Calculated properties

With RPBE//rev-vdW-DF2, we obtain for CH₂NH on θ-CuAl₂(101), Al/Cu termination (remark: the same calculation in rev-vdW-DF2 missed its lab check on binding energies) a harmonic free energy of adsorption at 10 Pa (200 °C) of 0.39 eV, a harmonic free energy of adsorption at 10 Pa (300 °C) of 0.67 eV and a harmonic free energy of adsorption at 10 Pa (400 °C) of 0.94 eV.

Calculations on the etch step (*N)2(*NH)SiH + H2O(g) → (*N)(*NH)SiH(OH) + *NH (H2O breaking the Si-N back bond (to *N)) on β-Si₃N₄(0001) at 6.0 Si-H/nm² plus 6.0 NH/nm² (1.50 nm² slab model) with HSE06-D3(BJ)//r²SCAN+rVV10 with a CCSD(T) cluster correction (remark: not checked against measurements) yield an adsorption energy before reaction (negative if bound) of -0.35 eV and a reaction energy (from the separated reactants to the product) of 0.66 eV.